Cu2Te (Cmcm) (-2% biaxial strain in the (010) plane) was studied in r²SCAN+D3(BJ), where its density of states within about 0.2 eV of the Fermi level equals 0.428 states/eV per atom, its energy relative to the unstrained cell equals 1.579 meV/atom and its mean in-plane stress, positive in tension equals -0.501 GPa.
1T-MnTe<sub>2</sub> was studied in r²SCAN-L (remark: doubtful: it includes the strain energy of another functional's geometry), where its energy of formation equals -0.35 eV/atom. As measured, MnTe2 (cubic, Pa-3) has a formation enthalpy of -123.4 kJ/mol (298 K).
Within r²SCAN, Pt<sub>5</sub>CuP (P4/mmm, No. 123) (-1.2% axial strain in the [100] direction) is found to have a volume of 14.8 Å³/atom.
Within r²SCAN, Y<sub>2</sub>C<sub>3</sub>N<sub>6</sub> (C2/m, No. 12) ((001) biaxial strain, ε = +1.2%) is found to have a volume of 13.0 Å³/atom.